Computed values

1. 3C-SiC, Zn substitutional on Si ($\mathrm{Zn_{Si}}$), 3C polytype, charge +1, spin 3/2, about Td symmetry, nucleus: Si with 4 C at 1.88 to 1.89 Å, 4.64 Å from the atom with the most spin, mean of 12 alike: PBEsol on HSE06 geometries (remark: the isotropic part lacks core polarization) isotropic ²⁹Si hyperfine coupling a 0.39 MHz, axial ²⁹Si hyperfine coupling b (A∥ = a + 2b) -0.38 MHz
2. hafnon (HfSiO$_4$), Co substitutional on Hf ($\mathrm{Co_{Hf}}$), charge 0, spin 5/2, about Cs symmetry, nucleus: Si with 4 O at 1.58 to 1.66 Å, 3.3 Å from the atom with the most spin: r²SCAN on HSE06 geometries (remark: the isotropic part lacks core polarization) isotropic ²⁹Si hyperfine coupling a 5.54 MHz, axial ²⁹Si hyperfine coupling b (A∥ = a + 2b) -0.28 MHz
3. HfZrO4 (Pc), Al on Hf's site next to Si on Hf's site, polar orthorhombic phase, Hf and Zr in alternate (001) planes, charge 0, spin 1/2, about C1 symmetry, nucleus: Si with 4 O at 1.67 to 1.70 Å, part of the defect, 2.86 Å from the atom with the most spin: PBEsol on HSE06 geometries (remark: a lower, rearranged state exists; the isotropic part lacks core polarization) isotropic ²⁹Si hyperfine coupling a 1.72 MHz, axial ²⁹Si hyperfine coupling b (A∥ = a + 2b) -0.40 MHz
4. zinc-blende SiGe, F in an interstitial position next to a B substitutional on Ge ($\mathrm{F_{i}}$–$\mathrm{B_{Ge}}$), an ordered alloy, charge -1, spin 1/2, about Cs symmetry, nucleus: Si with 4 Ge at 2.38 to 2.40 Å, 5.54 Å from the atom with the most spin, mean of 2 alike: PBEsol on HSE06 geometries (remark: this charge is never the stable one; probably depends on the cell's size; the isotropic part lacks core polarization) isotropic ²⁹Si hyperfine coupling a -25.0 MHz, axial ²⁹Si hyperfine coupling b (A∥ = a + 2b) -1.91 MHz
5. diamond cubic Si (Fd-3m), Cr in an interstitial position next to substitutional Zn ($\mathrm{Cr_{i}}$–$\mathrm{Zn_{Si}}$), charge -1, spin 5/2, about C3v symmetry, nucleus: Si with 4 Si at 2.32 to 2.36 Å, 4.83 Å from the atom with the most spin, mean of 3 alike: r²SCAN on HSE06 geometries (remark: the isotropic part lacks core polarization) isotropic ²⁹Si hyperfine coupling a -9.59 MHz, axial ²⁹Si hyperfine coupling b (A∥ = a + 2b) -0.47 MHz
6. β-Si$_3$N$_4$ (P6$_3$/m), Rh in an interstitial position ($\mathrm{Rh_{i}}$), charge 0, spin 1/2, about C1 symmetry, nucleus: Si with 4 N at 1.74 to 1.76 Å, 2.52 Å from the atom with the most spin: r²SCAN on HSE06 geometries (remark: the isotropic part lacks core polarization) isotropic ²⁹Si hyperfine coupling a 5.91 MHz, axial ²⁹Si hyperfine coupling b (A∥ = a + 2b) 0.38 MHz
7. sinoite (Si$_2$N$_2$O), Al substitutional on Si next to an Al substitutional on Si ($\mathrm{Al_{Si}}$–$\mathrm{Al_{Si}}$), charge +1, spin 3/2, about C1 symmetry, nucleus: Si with 1 O at 1.61 Å and 3 N at 1.71 to 1.74 Å, 1.74 Å from the atom with the most spin, mean of 2 alike: hybrid DFT (HSE06) (remark: the isotropic part lacks core polarization) isotropic ²⁹Si hyperfine coupling a 9.18 MHz, axial ²⁹Si hyperfine coupling b (A∥ = a + 2b) 0.22 MHz
8. α-quartz SiO$_2$ (P3$_2$21), Cd substitutional on Si ($\mathrm{Cd_{Si}}$), charge -1, spin 1/2, about C1 symmetry, nucleus: Si with 4 O at 1.60 to 1.66 Å, 1.66 Å from the atom with the most spin: hybrid DFT (HSE06) (remark: the isotropic part lacks core polarization) isotropic ²⁹Si hyperfine coupling a 39.0 MHz, axial ²⁹Si hyperfine coupling b (A∥ = a + 2b) -1.05 MHz